Calculated properties

According to MACE-MPA-0 (machine-learned potential), Ti2Nb2C3N in I4/mmm has a transverse speed of sound in a polycrystal of 5.347 km/s and an elastic Debye temperature of 802.5 K.